Simulation summary

With a fit to the RPA's screening (on r²SCAN's bands), we obtain for PbF₂ in No. 164 an inverse range of the screening of 1.30 Å⁻¹. Calculations on LiGaSe2 in Pna21 with a fit to the RPA's screening (on r²SCAN's bands) yield an inverse range of the screening of 1.16 Å⁻¹. With a fit to the RPA's screening (on r²SCAN's bands), we obtain for KSnGeH in No. 156 an inverse range of the screening of 1.08 Å⁻¹. Calculations on NaSH in R3m with a fit to the RPA's screening (on r²SCAN's bands) yield an inverse range of the screening of 1.19 Å⁻¹. With a fit to the RPA's screening (on r²SCAN's bands), we obtain for SrZnSnS4 in Ama2 an inverse range of the screening of 1.24 Å⁻¹. With a fit to the RPA's screening (on r²SCAN's bands), we obtain for HgAlS₂ in No. 12 an inverse range of the screening of 1.22 Å⁻¹. Calculations on Cs₂NaSbCl₆ double perovskite in No. 225 with a fit to the RPA's screening (on r²SCAN's bands) yield an inverse range of the screening of 1.22 Å⁻¹. With a fit to the RPA's screening (on r²SCAN's bands), we obtain for B1 KH an inverse range of the screening of 1.15 Å⁻¹. Calculations on CsLiCl₂ in No. 129 with a fit to the RPA's screening (on r²SCAN's bands) yield an inverse range of the screening of 1.26 Å⁻¹. Calculations on RbHS in No. 11 with a fit to the RPA's screening (on r²SCAN's bands) yield an inverse range of the screening of 1.19 Å⁻¹. With a fit to the RPA's screening (on r²SCAN's bands), we obtain for Tl₃BiF₆ in No. 146 an inverse range of the screening of 1.23 Å⁻¹. Calculations on KN₃ in No. 123 with a fit to the RPA's screening (on r²SCAN's bands) yield an inverse range of the screening of 1.35 Å⁻¹. With a fit to the RPA's screening (on r²SCAN's bands), we obtain for K₂BeGeSe₄ in No. 121 an inverse range of the screening of 1.22 Å⁻¹. With a fit to the RPA's screening (on r²SCAN's bands), we obtain for Hg₃SbS₄Cl in No. 160 an inverse range of the screening of 1.22 Å⁻¹. Calculations on CsAgCdS₂ in No. 67 with a fit to the RPA's screening (on r²SCAN's bands) yield an inverse range of the screening of 1.24 Å⁻¹. With a fit to the RPA's screening (on r²SCAN's bands), we obtain for In₂GaAlP₄ in No. 7 an inverse range of the screening of 1.21 Å⁻¹. With a fit to the RPA's screening (on r²SCAN's bands), we obtain for RbAgTe in No. 62 an inverse range of the screening of 1.22 Å⁻¹. With a fit to the RPA's screening (on r²SCAN's bands), we obtain for TlInCl2 in Pmmn an inverse range of the screening of 1.17 Å⁻¹. Calculations on SbAs in No. 186 with a fit to the RPA's screening (on r²SCAN's bands) yield an inverse range of the screening of 1.09 Å⁻¹. With a fit to the RPA's screening (on r²SCAN's bands), we obtain for CaBe₂N₂ in No. 140 an inverse range of the screening of 1.38 Å⁻¹. Calculations on Al₂WO₆ in No. 162 with a fit to the RPA's screening (on r²SCAN's bands) yield an inverse range of the screening of 1.47 Å⁻¹. Calculations on SeSBr2 in Cc with a fit to the RPA's screening (on r²SCAN's bands) yield an inverse range of the screening of 1.18 Å⁻¹.